Calculated properties

3-monolayer-thick WS2 film stacked AbA/BcB/AbA, sites lettered from the bottom, anions in capitals, doped by two symmetric gates, carriers at 300 K, atoms held fixed
functional: rev-vdW-DF2 with spin-orbit coupling
remark: not checked against measurements; rough if the carriers fill a light pocket
Fermi level minus the valence band maximum with 3×10¹³ holes per cm²: -92 meV
Fermi level minus the valence band maximum with 1×10¹³ holes per cm²: -20 meV
Fermi level minus the valence band maximum with 0.3×10¹³ holes per cm²: 23 meV
Fermi level minus the conduction band minimum with 0.3×10¹³ electrons per cm²: -51 meV
Fermi level minus the conduction band minimum with 1×10¹³ electrons per cm²: -16 meV
Fermi level minus the conduction band minimum with 3×10¹³ electrons per cm²: 27 meV

Si-terminated Mo3Si(110) slab with adsorbed cyclo[CH(SiI)CHCHCHCH]
functional: rev-vdW-DF2
shortest bond from adsorbate Si to surface Mo: 2.43 Å
shortest bond from adsorbate Si to surface Si: 2.54 Å
shortest bond from adsorbate C to surface Mo: 2.20 Å
shortest bond from adsorbate C to surface Si: 1.95 Å
I-Si bond length within the adsorbate: 2.51 Å
Si-C bond length within the adsorbate: 1.92 Å

In on Sn's site in free-standing monolayer SnO
functional: HSE
remark: such sites, shapes and spins missed their lab check
net spin moment (charge +1): 0.0 μB
distance from the In atom to its nearest neighbour, O (charge +1): 2.00 Å
Bader charge of the In atom (charge +1): 1.87 e
net spin moment (charge 0): 1 μB
distance from the In atom to its nearest neighbour, O (charge 0): 2.18 Å
Bader charge of the In atom (charge 0): 1.30 e

wurtzite InN [P63mc], Mg on In's site, charge -1, no free-carrier scattering, 1e20 defects/cm³
functional: HSE06 (partly with r²SCAN force constants) + T-matrix and Boltzmann transport
remark: the same calculation in r2SCAN missed its lab check on dopants that give free carriers; the defect's scattering is probably a little low
mean phonon-defect scattering rate (0.5 THz): 0.013 ns⁻¹
mean phonon-defect scattering rate (1 THz): 0.20 ns⁻¹
mean phonon-defect scattering rate (1.5 THz): 0.96 ns⁻¹
mean phonon-defect scattering rate (2 THz): 2.9 ns⁻¹
mean phonon-defect scattering rate (3 THz): 27 ns⁻¹
mean phonon-defect scattering rate (4 THz): 52 ns⁻¹

pristine Cu(111), ordered monolayer of the carboxylic acid C12H22O2 (R-COOH → RCOO* + ½ H2, R = undec-10-enyl), 5.21 molecules per nm², 2 per cell
functional: optB88-vdW on rev-vdW-DF2 geometries
remark: this kind of calculation missed its lab check; such changes were mostly too negative; noisy by about 0.05 eV
change in work function on coating: -0.56 eV

bare Pt(111), tetrakis(dimethylamido)hafnium adsorbed on a full inhibitor layer of (dimethylamino)trimethylsilane (bound by SiMe3(NMe2) → SiC5H14N* + ½ H2; 1.8 per nm²), less one molecule per cell,, 1.67 nm² cell
functional: transition-state theory on r²SCAN+rVV10
remark: not checked against measurements; with estimated vibrations
Arrhenius activation energy of molecular desorption (250 °C): 3.44 eV
log10 of the prefactor of molecular desorption in s⁻¹ (250 °C): 23.0
log10 of the rate constant of molecular desorption in s⁻¹ (150 °C): -18.0
log10 of the rate constant of molecular desorption in s⁻¹ (250 °C): -10.1
log10 of the rate constant of molecular desorption in s⁻¹ (350 °C): -4.8

Si adlayer on the W(110) surface, 1.14 nm² cell
functional: rev-vdW-DF2
remark: lies above a mixture of thinner and denser layers in rev-vdW-DF2
work function (7.9 per nm²): 5.11 eV
mean Bader charge per adsorbate (7.9 per nm²): -0.16 e

decomposition of adsorbed CH2C to adsorbed CH2 and adsorbed atomic carbon on Al/Sc-terminated Al3Sc(111)
functional: rev-vdW-DF2
C-C distance in the transition state (breaking bond): 2.20 Å
magnitude of the transition state's imaginary frequency (rigid slab): 529 cm-1
net Bader charge on the adsorbate in the transition state: -3.16 e
zero-point correction to the forward barrier: -0.12 eV

tricarbonyl(2,3-dimethylbutadiene)ruthenium adsorbed on bare Co(0001), coverage 0.68 per nm², intact
functional: r²SCAN+rVV10
remark: this method missed its lab check
adsorption energy (negative if bound): -2.82 eV

beta-Si3N4, Os at the Si position (OsSi), net spin 1 μB at charge -1 and 0 μB at charge -2, in a metastable form at charge -2
functional: DD-r²SCAN
remark: one charge is never the lowest (negative U); a lower electronic state was found; such values missed their lab check
vertical emission energy if radiative (electron capture at charge -1): 0.90 eV
vertical photoionization energy (electron release from charge -2): 2.51 eV
vertical emission energy if radiative (hole capture at charge -2): 4.45 eV
vertical photoionization energy (hole release from charge -1): 6.05 eV

RP-type layered perovskite Ba2TiO4, (001) film at 0% biaxial strain, space group Fmm2, the ideal Ruddlesden-Popper cell's axes a ≤ b
functional: r²SCAN+rVV10
remark: not checked against measurements; functionals disagree on whether it's polar; the cell is polar, so this may be a frozen ferroelectric's response
ionic polarization from formal charges: 7.8 μC/cm²

amorphous multicomponent oxide with In, Ga and Zn cations in a mole ratio of 1:2:1, O atom (neighbours Zn at 1.98 Å (which has 5 O), Ga at 2.01 Å (5 O), In at 2.18 Å (5 O), In at 2.25 Å (5 O); 2.79 Å from the defect) at an O vacancy (charge +2; the missing O was bonded to 3 In; nearest metals In at 2.3 Å, In at 2.5 Å, In at 2.7 Å, Ga at 3.3 Å and Ga at 3.9 Å), 1 eV broadening, energy scale calibrated to ZnO's measured peak
functional: r²SCAN with half a core hole
remark: not checked against measurements; a learned potential made the glass
peak cross-section of the O K-edge absorption (1st of 4 peaks): 1.07 Mb
peak cross-section of the O K-edge absorption (2nd of 4 peaks): 0.70 Mb
peak cross-section of the O K-edge absorption (3rd of 4 peaks): 0.71 Mb
peak cross-section of the O K-edge absorption (4th of 4 peaks): 0.56 Mb